Calculated properties

crystal & case & theory & remark & result \\
\hline
Br-substituted 2H-WSe$_{2}$ (P63/mmc, 2.08% of Se replaced, N_Br = 6.7×10²⁰ cm⁻³) & layered bulk, periodic dopants (q = 0), undoped r2SCAN+rVV10 cell, w/o SOC & HSE06 on r²SCAN+rVV10 geometries & not checked against measurements; its carriers are neither clearly free nor bound & conduction electron group velocity as a fraction of the undoped band's at the filling level for one electron per dopant atom, corrected for folding by the dopant superlattice 0.95; Bloch character of the unfolded conduction band at the filling level for one electron per dopant atom 83 %; site-projected CB weight on Br (at the filling level for 1 electron/dopant) 2.3 %; CB weight on replaced host atom (undoped, at E$_{F}$ for n = N$_{dopant}$) 0.5 % \\
β-Ga2O3 (C2/m) with La on 1.67% of the Ga sites (6.3×10²⁰ cm⁻³) & periodic array of neutral dopants, site beside 6 O, at the undoped r2SCAN lattice, no spin-orbit coupling & TASK on r²SCAN geometries & not checked against measurements & conduction electron group velocity as a fraction of the undoped band's at the filling level for one electron per dopant atom, corrected for folding by the dopant superlattice 0.99; Bloch character of the unfolded conduction band at the filling level for one electron per dopant atom 96 %; site-projected CB weight on La (at the filling level for 1 electron/dopant) 0.2 %; CB weight on replaced host atom (undoped, at E$_{F}$ for n = N$_{dopant}$) 0.9 % \\